LiHf3N4 (Pm-3m, No. 221) by r2SCAN -> magnetic moment 0.0 μB/atom
LaCeTiO5 (P2_1/m, No. 11) by r2SCAN (remark: the magnetic order is undecided) -> magnetic moment 0.1 μB/atom
Y2Hf2N3 (R-3m, No. 166) by r2SCAN -> magnetic moment 0.0 μB/atom
BiSc2O3F3 (P31m, No. 157) by r2SCAN+rVV10 -> magnetic moment 0.0 μB/atom